Simulation summary

r²SCAN run on Cr6Al2GaC3 (C2/m) (remark: doubtful) finished: energy of mixing from Cr2AlC and Cr2GaC in the R-3m structure = 11.87 meV/atom